| Crystal | Space group | System | Functional | Remark | Result |
|---|---|---|---|---|---|
| elementary step CH2OH* → HCHO* + H* at the Al/Ir-terminated (110) surface of IrAl | - | - | RPBE//rev-vdW-DF2 | not checked against measurements | reaction energy with each species adsorbed separately -0.20 eV |
| isolated Zr⁰–Pb⁰ atom pair | - | lowest electronic state identified | scalar-relativistic r2SCAN | - | energy separation of the two lowest-lying electronic configurations found at an internuclear distance of 0.35 Å 0.55 eV; energy separation of the two lowest-lying electronic configurations found at an internuclear distance of 0.4 Å 0.02 eV; energy separation of the two lowest-lying electronic configurations found at an internuclear distance of 0.45 Å 0.95 eV; energy separation of the two lowest-lying electronic configurations found at an internuclear distance of 0.5 Å 0.46 eV; energy separation of the two lowest-lying electronic configurations found at an internuclear distance of 0.6 Å 0.03 eV; energy separation of the two lowest-lying electronic configurations found at an internuclear distance of 0.7 Å 0.67 eV |
| Ru-for-Se substitution in a freestanding 2H-phase WSe2 monolayer | - | - | HSE06 hybrid DFT | such sites, shapes and spins missed their lab check | total magnetic moment (spin only) in charge state +1 3 μB; separation between the Ru atom and its closest neighbour, W, for q = +1 2.62 Å; Bader (QTAIM) charge of the Ru atom, q = +1 0.10 e; total magnetic moment (spin only) in charge state 0 2 μB; separation between the Ru atom and its closest neighbour, W, for q = 0 2.64 Å; Bader (QTAIM) charge of the Ru atom, q = 0 -0.04 e |
| In2O3 in the amorphous phase | - | O atom (bonded to 4 In; 3.73 Å from the defect) at an O vacancy holding two H (charge 0; as two H on metals; the missing O was bonded to 4 In; nearest metals In at 2.0 Å, In at 2.2 Å, In at 2.3 Å, In at 2.6 Å and In at 3.7 Å) | HSE06 on r2SCAN geometries | such values missed their lab check; a learned potential made the glass | ¹⁷O C_Q -3.15 MHz |
| hydroxylated monoclinic HfO2(-111) surface with terminal and bridging OH densities of 2.3 and 2.3 nm⁻², respectively | - | reaction O-H* + Ti(OiPr)4 → O-Ti(OiPr)3* + iPrOH (first ligand exchange), 1.31 nm² simulation cell | r2SCAN+rVV10 | not checked against measurements | adsorption energy before reaction (negative if bound) -3.39 eV; ΔE_rxn from the separated reactants to the separated products -3.05 eV; E_rxn with the gaseous product still adsorbed, relative to the separated reactants -2.79 eV |
| a-TiO2 (4.1 OH/nm²) | - | reaction [C4H11O3P]* + Ru(tmm)(CO)3 → [C4H11O3P]Ru(tmm)(CO)2* + CO (Ru(tmm)(CO)3 = tricarbonyl(trimethylenemethane)ruthenium) at a full inhibitor layer of butylphosphonic acid (bound by BuPO3H2 + OH* → PC4H10O3* + H2O; 3.4 per nm²), A = 1.46 nm², P = 10 Pa | transition-state theory on r2SCAN+rVV10 | not checked against measurements; one patch of a glass that a learned potential made; the separated products may be too high; with estimated vibrations | Arrhenius activation energy for product desorption into the gas phase at 250 °C 0.20 eV; log10(ν_des / s⁻¹) of the gaseous product at 250 °C 14.3; log10 of the desorption rate constant of the gaseous product in s⁻¹ at 250 °C 12.4 |
| an N dangling bond (backed by two Si and one Al) near the interface of Si3N4 on the polar faces of Al0.25Ga0.75N | - | 1.2 Å into the amorphous Si3N4 from interface 1, the metal face, (0001), of Al0.25Ga0.75N against Si3N4, total charge 0, reaction: N• + H2 → N-H + H | r2SCAN meta-GGA | one path at one site in one model; the released atom ends up bonded, not free; an end point may not be fully relaxed; not checked against measurements | reverse barrier 0.57 eV |
| the gas-phase reaction AsH2(OMe) → AsH3 + HCHO | - | - | ωB97M(2)//PBE0-D3(BJ) | not checked against measurements | ΔrH(298 K) 63.7 kJ/mol |
| free-standing graphene with a single C vacancy, at 6% biaxial tension | - | 2D periodic supercell with 71 atoms | r2SCAN+rVV10 | - | work function 4.76 eV |
| β-Si3N4 | - | aluminum interstitial defect (Al_i) | HSE06 hybrid DFT | a lower state may be missing; a charge may not be stable; the host's gap may be too narrow; this method missed its lab check | (3+/2+) charge transition level above the VBM 1.51 eV; (3+/2+) charge transition level below the CBM 4.26 eV; (2+/+) charge transition level above the VBM 1.60 eV; (2+/+) charge transition level below the CBM 4.16 eV |
| gas-phase DEA pathway of Re(OH)3 with Re(OH)2⁻ as the ionic fragment and OH as the neutral fragment | - | - | r2SCAN-D4//ωB97X-D3(BJ) | not checked against measurements | 0 K thermochemical limit for the reaction 3.59 eV |
| polar orthorhombic (Pca21) HfO2 with Yb on 18.8% of the cation sites and compensating vacancies on 4.69% of the O sites | - | stress-free, one quasi-random Hf26Yb6O61 cell | r2SCAN+rVV10 | the polar phase is strongly distorted; a more distorted form of the stress-free polar phase is lower | effective coordination number of Yb 6.8; average bond length l_av of Yb 2.258 Å; effective coordination number of Hf 6.5; average bond length l_av of Hf 2.126 Å; effective coordination number of O 3.4; average bond length l_av of O 2.145 Å |
| C-type Sc2O3 | - | carbon hopping between interstitial positions, path: the lowest for long-range travel, charge +4 | HSE06 hybrid DFT | a rival form or path lies close; not checked against measurements | migration volume ΔV_m = ∂E_m/∂P -0.9 Å³; dE_m/dε for in-plane biaxial strain, (001) plane (ε > 0 in tension, min. over orientations) -91 meV/%; dE_m/dε for in-plane biaxial strain, (001) plane (ε > 0 in tension, max. over orientations) 72 meV/%; (∂E_m/∂ε)_min over orientations, uniaxial stress along [110], tension positive -46 meV/%; highest change in migration barrier per unit tensile strain over all orientations, uniaxial stress along [110] 86 meV/% |
| LiAg2Ge | Fm-3m | r2SCAN structure | HSE06 + Boltzmann transport with a constant relaxation time | the same calculation in r2SCAN missed its lab check on Hall coefficients for a constant mean free path | low-field Hall coefficient R_0 at T = 295 K 1.97 ×10⁻¹⁰ m³/C |
| diamond-cubic Ge | Fd-3m | interstitial Fe | HSE06 hybrid DFT | this charge state isn't settled | r_min(Fe–Ge), charge state q = +1 2.51 Å |
| α-cristobalite SiO2(101) with 4.9 single silanols per nm² | - | band of the antisymmetric N-H stretch of NH2 bonded to Hf and N (one mode per cell) at the reacting site after the step O-HfCl3* + N2H4 → O-HfCl2(NHNH2)* + HCl (earlier: HfCl4 binds at O-H and loses Cl as HCl), 1.6 nm² cell | DFT (PBEsol) | such values missed their lab check in r2SCAN+rVV10; the product may have lower forms | harmonic frequency 3437 cm⁻¹ |
| beta-ZrSi | - | - | optB88-vdW//rev-vdW-DF2 | not checked against measurements | Gibbs free energy of formation at 200 °C (harmonic approximation) -0.839 eV per atom; Gibbs free energy of formation at 300 °C (harmonic approximation) -0.833 eV per atom; Gibbs free energy of formation at 400 °C (harmonic approximation) -0.828 eV per atom |
| an extra Cl atom in amorphous Ti37Al27C36 | - | in one cell, at the most stable site, with nearby atoms Al 2.34, Ti 2.58, Al 2.62, Al 2.69 Å away | r2SCAN meta-GGA | a most stable site has a host atom moved to another place, and a lower one may have been missed; a learned potential made the glass | approximate partial atomic volume of chlorine 14.7 Å³; largest displacement of any host atom (here C) 2.65 Å |
| substitutional nitrogen impurity (N_O) in an amorphous oxide of In and Ga in the atomic ratio 1:1 | - | site: O, original coordination: 3 In (2.05, 2.06, 2.09 Å), Fermi level: CBM, reference states: ½N2 and ½O2 | DD-PBE0 | a learned potential made the glass; not checked against measurements, and a related check on crystals missed; one site in one model | energy required to form the defect in charge state +1 5.42 eV; energy required to form the defect in charge state -1 3.86 eV |
| Zr-doped wurtzite AlN with Zr on 18.8% of cation sites and charge-compensating vacancies on 6.25% of cation sites | - | stress-free, one Al36Zr9N48 SQS, homogeneous ferroelectric reversal along the path through the layered-hexagonal nonpolar reference | DFT-LDA | not checked against measurements | activation barrier for ferroelectric switching 76.1 meV per formula unit; relative energy of the reversed state (initial state = 0, dopants not redistributed) 7.2 meV per formula unit; spontaneous polarisation along c, taken as half the switched charge 108.3 μC/cm² |
| 4H-SiC | P6_3mc | vacancy–nitrogen complex (Vac_C–N_C), 4H polytype, charge 0, spin 1/2, on the hexagonal site of C and the quasi-cubic site of C, about Cs symmetry, nucleus: C with 4 Si at 1.87 to 2.01 Å, 3.43 Å from the atom with the most spin, mean of 2 alike | HSE06 hybrid DFT | - | isotropic HFCC for ¹³C 35.7 MHz; anisotropic ¹³C HFC A_aniso (A∥ = A_iso + 2A_aniso) 4.49 MHz; spin-up minus spin-down electron count in the atom's Voronoi cell 0.047 electrons; l = 0 projected spin population in the atom's PAW sphere 0.005 electrons; p contribution to the site's PAW-sphere spin magnetisation 0.025 electrons |
| oxygen vacancy (V_O) in amorphous indium gallium zinc oxide with In:Ga:Zn = 4:1:1 | - | - | DD-PBE0 + transition-state theory with r2SCAN prefactors | a learned potential made the glass; not checked against measurements | inter-sample standard deviation of the diffusivity activation energy, charge state +2, between 100 and 400 °C 0.27 eV |
| molecule of N2 occupying an interstice in an amorphous oxide of In and Ga in the atomic ratio 1:5 | - | site next to a void, relaxing at q = 0 to an N2 molecule with no N–metal bonds, Fermi level at the CBM, referenced to gas-phase N2 | HISS | a learned potential made the glass; not checked against measurements; without dispersion; one site in one model | energy required to form the defect in charge state 0 1.81 eV |
| 5-layer stack of WS2 in AbA CaC AbA BaB AcA stacking | - | stacking order: bottom → top, anions: uppercase | r2SCAN+rVV10 | not checked against measurements | energy of the conduction band bottom at 0.53 of the Γ-to-K line with the top-side vacuum level set to zero -4.141 eV; CBM weight on layer 1 from the bottom 9 %; CBM weight on layer 2 from the bottom 32 %; CBM weight on layer 3 from the bottom 32 %; CBM weight on layer 4 from the bottom 22 %; CBM weight on layer 5 from the bottom 5 % |
| alpha-Al2O3 | R-3c | hydrogen–carbon complex (H_i–C_O), charge-state-specific ground-state geometry | r2SCAN meta-GGA | the supercell may bias an open shell's anisotropy; not checked against measurements | strain derivative of the formation energy in charge state 0 under tensile biaxial strain in the (001) plane -115 meV/%; strain derivative of the defect formation energy for uniaxial stress along [100] (tensile strain positive), charge state 0, minimum over defect orientations -64 meV/%; strain sensitivity of the defect formation energy under [100] uniaxial tensile stress, signed maximum over orientations (q = 0) -17 meV/% |
| 2H-AlN | - | silicon atom occupying a nitrogen lattice site (Si_N), total magnetic moment 0 μB for q = +5 and 1 μB for q = +4, metastable configuration at q = +4 | r2SCAN meta-GGA | the same atoms are lower as another defect; it has rearranged away from the named sites; one charge is never the lowest (negative U); an unsure charge correction; such values missed their lab check | Franck–Condon shift d_FC in charge state +5, from the geometry of charge state +4 2.00 eV; Franck–Condon shift d_FC in charge state +4, from the geometry of charge state +5 1.45 eV |
| gaseous MnH(CO)4 | - | name: tetracarbonylhydridomanganese | binary-encounter-Bethe (BEB) theory on Hartree-Fock orbitals with an ωB97M-V threshold | not checked against measurements; Hartree-Fock's electronic state may differ from DFT's | maximum total electron-impact ionization cross section 14.1 Å²; electron energy at the peak of the ionisation cross section 98 eV |
| amorphous 1:3:6 indium-gallium-zinc oxide | - | Zn atom (bonded to 4 O; 3.61 Å from the defect) at an O vacancy (charge 0; the missing O was bonded to 1 Ga and 3 Zn; nearest metals Zn at 1.5 Å, Zn at 1.6 Å, Zn at 1.9 Å, Ga at 2.6 Å and Zn at 3.1 Å) | r2SCAN meta-GGA | not checked against measurements; a learned potential made the glass; includes a lasting rearrangement of the glass; with the core hole its sign may differ | initial-state zinc 1s core-electron binding energy minus its mean value in the film without defects 0.53 eV; initial-state Zn 1s core-level shift (CLS) from the same atom's binding energy in the pristine structure -0.06 eV |
| SiH3Cl on Si(100)-(2×1) bearing an OH–H pair on every dimer in the same-side (non-alternating) arrangement along the row | - | molecular adsorption, coverage 0.85 nm⁻² | rev-vdW-DF2//r2SCAN+rVV10 | not checked against measurements | energy of adsorption, negative when adsorption is favorable -0.39 eV |
| rutile TiO2 | - | (101) film clamped to the lattice of RuO2, space group P21/c, the ideal rutile cell's axes, single domain at 0 K and fixed strain | DFT-LDA | the same calculation in r2SCAN+rVV10 missed its lab check; undoped rutile TiO2 comes out much too soft | large-signal out-of-plane permittivity over ±1 MV/cm 218; induced polarization along the film normal at E = 1 MV/cm 19.24 μC/cm²; out-of-plane W_st at 1 MV/cm 8.93 J/cm³ |
| amorphous InZnO_x (In/Zn = 1/1) | - | O atom (bonded to 2 In and 2 Zn; 2.84 Å from the defect) at interstitial H (charge -1; as H on metal; nearest metals Zn at 1.8 Å, In at 1.9 Å, Zn at 2.0 Å, Zn at 3.0 Å and In at 3.1 Å) | r2SCAN meta-GGA | not checked against measurements; a learned potential made the glass; it may ionize in a larger cell; usually not the lowest form at this charge; without the cell's charged background, about 0.2 eV higher per unit of positive charge; with the core hole its sign may differ | initial-state oxygen 1s core-electron binding energy minus its mean value in the film without defects -0.18 eV; initial-state O 1s core-level shift (CLS) from the same atom's binding energy in the pristine structure -0.20 eV |
| aqueous cleavage of the Si-Si bond of SiH2-SiH2 in the ring SiH2(SiH2)3 (a cluster model of amorphous silicon) by F⁻ | - | 3 additional explicit H₂O, etchant at 1 mol L⁻¹, associative reaction path | LC-ωPBE-D3(BJ)/SMD//B3LYP-D4 | this method missed its lab check | free energy of the pre-reaction complex with respect to the isolated reactants at 25 °C 26.4 kJ/mol; activation free energy from the separated reactants to the first transition state (Si–F bond formation) at 25 °C 57.8 kJ/mol; ΔG(INT1, adduct) at 25 °C relative to separated reactants 50.2 kJ/mol; Gibbs free energy ΔG at 25 °C of the second transition state, in which the Si–Si bond breaks, referenced to infinitely separated reactants 56.6 kJ/mol; G_rel of intermediate 2 after bond scission and attachment of a new group to the center (25 °C, reference: separated reactants) 50.3 kJ/mol; free energy of the third intermediate, with the bond cleaved and a new group attached to the centre, with respect to the isolated reactants at 25 °C 52.7 kJ/mol |